Computed values

When triethylaluminium adsorbed on a full inhibitor layer of (dimethylamino)trimethylsilane (bound by SiMe3(NMe2) + H* → SiC3H9* + C2H7N; 0.7 per nm²) on methylated amorphous SiO2 (a model of SiOCH), with 2.8 Si-CH3 and 1.4 OH per nm² (1.45 nm² cell, gas at 10 Pa) is calculated with transition-state theory on optB88-vdW//r2SCAN+rVV10 (remark: not checked against measurements; one patch of a glass that a learned potential made; the slab may have a lower form; with estimated vibrations), the log10 of the equilibrium site occupancy (fraction of sites) by the intact molecule at 250 °C, neglecting reactions is -6.7.